First-principles data

Task: estimate the RPBE result for H_1 on Cu(100) (remark: the same calculation in r2SCAN+rVV10 missed its lab check on barriers).
Answer: hopping diffusion barrier in the easiest direction 0.083 eV

Task: estimate the hybrid DFT (HSE06) result for B on Si's site next to a vacancy of O in α-quartz SiO2 in P3221 (in its lowest form at each charge) (remark: not checked against measurements).
Answer: lowest principal value of the elastic dipole (positive if it expands the crystal) (charge +1, Fermi level at the valence band top) -7.7 eV, middle principal value of the elastic dipole (positive if it expands the crystal) (charge +1, Fermi level at the valence band top) -3.3 eV and highest principal value of the elastic dipole (positive if it expands the crystal) (charge +1, Fermi level at the valence band top) 3.2 eV

Task: estimate the optB88-vdW//rev-vdW-DF2 result for CCHCHC adsorbed on the Al/Ir-terminated IrAl(110) surface (remark: the same calculation in rev-vdW-DF2 missed its lab check).
Answer: formation energy (against CH4(g) and H2(g)) 5.23 eV

Q: What does DFT (r2SCAN) give for an In atom (bonded to 6 O; 3.77 Å from the defect) at interstitial H (charge -1; as H on metal; nearest metals Zn at 1.6 Å, Ga at 2.4 Å, Ga at 2.6 Å, Zn at 3.3 Å and Zn at 3.4 Å) in a-InGaZnO4 (cooling rate 270 K/ps) (remark: such values missed their lab check, which had only other elements; a learned potential made the glass; usually not the lowest form at this charge; includes a lasting rearrangement of the glass)?
A: The quadrupole coupling C_Q of ¹¹⁵In is 171 MHz and the field-gradient asymmetry η is 0.81.

Task: estimate the DFT (r2SCAN) result for interstitial Ru in alpha-Al2O3 in R-3c (net spin 0 μB at charge +2 and 1 μB at charge +1) (remark: such barriers missed their lab check, and real ones can be far lower).
Answer: Marcus capture barrier (electron capture at charge +2) 0.12 eV, classical capture barrier from the configuration-coordinate curves (hole capture at charge +1) 1.50 eV and Marcus capture barrier (hole capture at charge +1) 1.25 eV

Task: estimate the r2SCAN ΔSCF on r2SCAN+rVV10 geometries result for a Ti atom (bonded to 4 Cl, and to O of the surface) of intact adsorbed TiCl4 on a-HfO2 functionalized with OH at 6.7 groups/nm² (0.84 nm⁻² coverage) (remark: its lab check passed, but had no case like this; one small patch, and a learned potential made the glass; its calibration, in a metal, may not carry over; a bond of the surface opens; less sure for a transition metal in a compound).
Answer: core-level Ti 2p3/2 binding energy (from the vacuum level of the adsorbate-free surface, calibrated to one measured line) 462.04 eV

Q: What does vdW-DF2 give for SiH2(NHtBu)2 adsorbed on TiN(111), with a full layer of NH in the places of the next N (associative (non-dissociative) adsorption at 0.68 nm⁻²) (remark: not checked against measurements; an idealized termination)?
A: The adsorption energy (negative if bound) is -0.75 eV.

Q: What does r2SCAN+rVV10 give for MgCp2 adsorbed on Si(100)-(2×1), with one OH and one H on each dimer, and every OH on the same side of the row (coverage 0.85 per nm², intact)?
A: The deformation energy of the surface is 0.28 eV, the deformation energy of the adsorbate is 0.38 eV, the interaction energy of the deformed adsorbate and surface is -1.34 eV and the nonlocal dispersion term of the adsorption energy is -0.47 eV.

Task: estimate the ωB97M-V//r2SCAN+rVV10 result for tetrakis(dimethylamido)hafnium adsorbed on a full inhibitor layer of HCOOH (bound by HCOOH + NH2* → CHO2* + NH3; 4.3 per nm²) on a-Si3N4 slab terminated by NH2 (4.3 nm⁻²) and NH (4.3 nm⁻²) (in-plane cell area 1.16 nm²) (remark: not checked against measurements; one patch of a glass that a learned potential made; the slab has a lower form).
Answer: molecular adsorption energy (negative if bound) -1.11 eV

Task: estimate the detailed balance with unit sticking on optB88-vdW//rev-vdW-DF2 result for MoH2(EtCp)2 adsorbed on Mo(110) (remark: the same calculation in rev-vdW-DF2 missed its lab check on binding energies).
Answer: log10 of the desorption rate constant in s⁻¹ (200 °C) -31.9, log10 of the desorption rate constant in s⁻¹ (300 °C) -23.1 and log10 of the desorption rate constant in s⁻¹ (400 °C) -17.0

Task: estimate the DFT (r2SCAN) result for an H atom (neighbours Ga at 1.62 Å (which has 4 O), In at 2.17 Å (5 O); nearest O at 2.46 and 2.49 Å; H at 2.28 Å) at an O vacancy holding two H (charge 0; as two H on metals; the missing O was bonded to 3 In and 1 Ga; nearest metals Ga at 1.9 Å, In at 2.2 Å, In at 2.3 Å, In at 2.5 Å and In at 3.4 Å) in amorphous InGaO_x (In/Ga = 2/1) (remark: such values missed their lab check, which had only other elements; a learned potential made the glass).
Answer: quadrupole coupling C_Q of ²H 0.054 MHz and field-gradient asymmetry η 0.47

Task: estimate the HSE06//r2SCAN+rVV10 result for an otherwise bare anatase TiO2(101) slab carrying 0.9 adsorbed HF per nm² (1.16 nm² slab cell).
Answer: shift of the vacuum level from the unmodified surface (against the potential deep in the slab) 0.12 eV

Task: estimate the r2SCAN+rVV10 result for one Ar atom in a-SiOCN (11 at.% H, Si40O40N18C10H14 supercell) (at the bottleneck in one glass model, encircled by 8 Si, 1 C, 2 N and 5 O atoms, centred 2.12 Å from the closest atom of the undistorted host, tightest contact 2.34 Å from guest Ar to host H) (remark: the glass is a bond-switching model).
Answer: length of the hop over the barrier 4.9 Å, largest net move of an atom of the glass in the hop over the barrier 0.1 Å, barrier of that single hop from its shallower side (at coarser settings) 0.65 eV and barrier of that single hop from its deeper side (at coarser settings) 0.67 eV

Task: estimate the transition-state theory on ωB97M-V//PBE0-D3(BJ) result for the gas-phase reaction HfBr4 + H2O → HfBr3(OH) + HBr (remark: not checked against measurements; the barrier from the reactants' complex may be much higher).
Answer: log10 of the rate per molecule in s⁻¹ under 100 Pa of the co-reactant (200 °C) 1.3, log10 of the rate per molecule in s⁻¹ under 100 Pa of the co-reactant (300 °C) 1.7 and log10 of the rate per molecule in s⁻¹ under 100 Pa of the co-reactant (400 °C) 2.0

Q: What does r2SCAN+rVV10 on rescaled PBEsol geometries give for the (210) surface of MoSi2 (C11b structure, unreconstructed, vicinal to (110)) (remark: not checked against measurements)?
A: The work function is 4.70 eV.

Q: What does DFT (PBEsol) give for homoepitaxial Ti cluster of 6 atoms on Ti(0001) (most favorable adsorption geometry found, cluster unreacted with the surface) (remark: the same calculation in r2SCAN+rVV10 missed its lab check; the program warned about an electronic state; the slab's magnetism may be an artefact)?
A: The binding energy per atom against isolated adatoms (positive if bound) is 0.45 eV, the energy to detach one atom as an isolated adatom is 0.60 eV, the energy per atom relative to the bulk metal is 0.29 eV, the binding energy per atom against free atoms (positive if bound) is 5.53 eV, the energy to split into adsorbed clusters of 4 and 2 atoms is 0.92 eV and the energy to split into adsorbed clusters of 3 and 3 atoms is 0.25 eV.